DFT results

[transition-state theory on r²SCAN+rVV10 (no better than guessing on published processes)] pristine TiN(100) against an amorphous SiO2 surface carrying 4.1 OH groups per nm², initial uptake of bis(ethylbenzene)molybdenum after the inhibitor acetylacetone (enol) (100 Pa; a full layer wherever it stays), p_precursor = 10 Pa (remark: this method missed its lab check on sticking probabilities; first steps on ideal surfaces, not a film's selectivity; one patch of a glass that a learned potential made; the limits are for a further step that takes 1 s or no time; the slab has a lower form; this approach missed its lab check on selectivity; uptake on SiO2 is rough; uptake on TiN(100) is rough): lower-bound log₁₀ uptake-rate ratio, TiN(100)/SiO2, at 150 °C = -42.7, lower-bound log₁₀ uptake-rate ratio, TiN(100)/SiO2, at 250 °C = -34.6, lower-bound log₁₀ uptake-rate ratio, TiN(100)/SiO2, at 350 °C = -29.0, upper bound of the log10 uptake-rate ratio of TiN(100) to SiO2 at 150 °C = -41.2, upper bound of the log10 uptake-rate ratio of TiN(100) to SiO2 at 250 °C = -30.7, upper bound of the log10 uptake-rate ratio of TiN(100) to SiO2 at 350 °C = -23.5